Q: What does DFT (r2SCAN) give for Au2RuO5 (gold ruthenium oxide) (space group P21/m)?
A: The calculated band gap is 0.00 eV.

Q: What does LAK give for CsRb2Na2SiP3 (space group Cmce)?
A: The calculated band gap is 1.42 eV.